Computed values

formula, space group, system, theory, remark, surface energy γ [J m-2]
monoclinic Ba₂Sb₃ (010), "P2₁/c, no. 14", -, r2SCAN+rVV10, perhaps lowered by a distortion, 0.57
tetragonal GeSi₂V₅ (103), "I4/mcm, no. 140", -, r²SCAN, -, 2.62
monoclinic ordered Ge₂.₇₅Si₀.₂₅N₄ (101), "Pm, no. 6", -, r²SCAN, may be polar, 1.74
tetragonal Fe₃Ni₄ (107), "I4/mmm, no. 139", -, r²SCAN, -, 2.22
gallium antimonide-I (311), -, -, r²SCAN, -, 0.64
Ca3MgO4, Cmmm, (010) surface, r²SCAN, -, 0.79
orthorhombic Co₄Ga₉Ti₁₁ (010), "Cmmm, no. 65", -, r²SCAN, -, 1.86
hexagonal B₂MgRh₃ (21-31), "P6/mmm, no. 191", -, r²SCAN, -, 1.93
hexagonal IrMn₃ (10-10), "P6₃/mmc, no. 194", -, r²SCAN, -, 1.73
orthorhombic BaCuErS₃ (011), "Cmcm, no. 63", -, r2SCAN+rVV10, -, 0.75
tetragonal zircon bismuth vanadate (101), -, -, r²SCAN, -, 0.46
monoclinic AsBePSi (20-1), "Cc, no. 9", -, r2SCAN+rVV10, -, 1.25
tetragonal AuHf₂ (001), "I4/mmm, no. 139", -, r²SCAN, -, 1.60
triclinic SeTe (010), "P1, no. 1", -, r2SCAN+rVV10, -, 0.22
tetragonal As₄MgSi₂Zn (101), "I-4, no. 82", -, r²SCAN, -, 0.78
tetragonal ordered Ga₀.₅Al₀.₅Bi (102), "I-42d, no. 122", -, r2SCAN+rVV10, -, 0.55
tetragonal Hf₂In (111), "I4/mcm, no. 140", -, r2SCAN+rVV10, -, 1.81
orthorhombic Ag₂GeHgS₂Te₂ (100), "Fmm2, no. 42", -, r2SCAN+rVV10, perhaps lowered by a distortion, 0.36
tetragonal BaGe₃Pt (100), "I4mm, no. 107", -, r²SCAN, -, 0.77
La5Sb4Br, Immm, (001) surface, r2SCAN+rVV10, -, 0.83
hexagonal CSi₃Ti₅ (21-31), "P6₃/mcm, no. 193", -, GGA-PBEsol, -, 2.60
tetragonal lithium calcium germanate (100), "I-42m, no. 121", -, r2SCAN+rVV10, -, 1.31
monoclinic CaFeLaO₆Sn (010), "Pc, no. 7", -, r²SCAN, -, 1.21
monoclinic HfNTi₃ (401), "C2/m, no. 12", -, r²SCAN, -, 2.10
AuCu3-type PrSn₃ (221), -, -, r2SCAN+rVV10, -, 0.72
CdZn4Te4S, Imm2, (110) surface, r²SCAN, -, 0.49
tetragonal Co₄Fe₃Ge (001), "P4/mmm, no. 123", -, r²SCAN, -, 2.38
UB12, Fm-3m, (210) surface, r2SCAN+rVV10, -, 3.45
triclinic Ir₁₇La₂₇Zn (-111), "P1, no. 1", -, r²SCAN, -, 0.77
tetragonal Nb₂RhZr₂ (107), "I4/mmm, no. 139", -, r²SCAN, -, 2.03
Nb6RhAu, Pm-3, (312) surface, GGA-PBEsol, -, 2.65
hexagonal GaN₂Ti₄ (10-13), "P6₃/mmc, no. 194", -, r²SCAN, -, 1.99